First-principles data

| formula | symmetry | system | functional | remark | energy of substitution [eV] |
|---|---|---|---|---|---|
| alpha-germanium nitride | - | vanadium-for-Ge substitution (site 2 of 2), 1 in 12 | r2SCAN+D3(BJ) | - | -1.02 |
| SnGe₁₁ | C2, #5 | B(Ge) center (site 4 of 6), 1 in 22 | PBEsol | - | 1.28 |
| AlB2-type yttrium diboride | P6/mmm, #191 | O(B) center, 1 in 16 | HSE06 | doubtful: it includes the strain energy of another functional's geometry | -1.86 |
| TiNbCSn | P6̄m2, #187 | Ga(Sn) center (next to 6 Nb and 6 Sn), 1 in 8 | r2SCAN | - | -0.71 |
| Nb8Fe2PdSb4 | C2 | Ti substituting for Nb, 1 in 16 | r2SCAN+SOC | doubtful: it includes the strain energy of another functional's geometry | -0.46 |
| Y2CuAl3 | P3m1 | Ni substituting for Cu, 1 in 4 | PET-OMat-S (machine-learned potential) | - | -0.17 |
| chalcopyrite Ga₂AsSb | - | Se(As) center, 1 in 8 | SevenNet-l3i5 (machine-learned potential) | - | -0.08 |
| indium monotelluride (InTe) | Fm3̄m, #225 | Ru(In) center, 1 in 16 | PET-MAD-S 1.6 (machine-learned potential) | - | 1.15 |
| wurtzite aluminum nitride | P6₃mc, #186 | Li(Al) center, 1 in 36 | N12 | doubtful: it includes the strain energy of another functional's geometry | 5.72 |
| InAlP₂ | Pm, #6 | Cd(In) center (site 3 of 3), 1 in 6 | PBEsol | - | 1.04 |
| Y₂IrPd₃Ga₄ | P4̄m2, #115 | Al(Ga) center (site 2 of 3), 1 in 12 | HSE06 | - | -0.24 |
| tetragonal copper cadmium germanium selenide | - | Na(Cd) center, 1 in 4 | PBEsol | - | -0.29 |
| AuSb₃Se₃ | P2₁/m, #11 | Bi(Sb) center (next to 2 Au and 3 Se), 1 in 12 | r2SCAN | - | -0.06 |
| fluorite-type cobalt disilicide | - | Nb(Si) center, 1 in 16 | r2SCAN | - | 0.57 |
| Sc₅SeS₄ | R3̄m, #166 | Cl(Se) center, 1 in 4 | PET-MAD-S 1.6 (machine-learned potential) | - | 0.68 |
| alpha-quartz SiO2 | P3221 | Fe substituting for Si, 1 in 9 | revTPSS | doubtful: it includes the strain energy of another functional's geometry | 6.79 |
| MgAg2GaF7 | Imma | Cl substituting for F (next to 1 Ga), 1 in 28 | HSE06 | - | 1.72 |
| HfSiO4 | I41/amd | Pd substituting for Hf, 1 in 8 | SOGGA | - | 12.66 |
| tantalum disilicide (TaSi₂) | P3₂12, #153 | Na(Ta) center, 1 in 9 | r2SCAN | - | 3.97 |
| OsCd₂C₆N₆ | P3̄1m, #162 | S(N) center, 1 in 18 | SevenNet-l3i5+D3(BJ) (machine-learned potential) | - | 1.66 |
| zinc-blende BeSe | F-43m | Ag substituting for Be, 1 in 27 | r2SCAN | - | 3.03 |
| Ti₅Nb₃N₈ | P1̄, #2 | Mo(Nb) center (site 1 of 2), 1 in 6 | r2SCAN | - | 1.74 |
| Ti₄TaRu | C2/m, #12 | Hf(Ti) center (next to 1 Ru), 1 in 24 | r2SCAN | - | 0.43 |
| In₂Al₄P₃As₃ | P3m1, #156 | Ga(In) center (next to 3 As and 1 P), 1 in 8 | r2SCAN-L | doubtful: it includes the strain energy of another functional's geometry | -0.42 |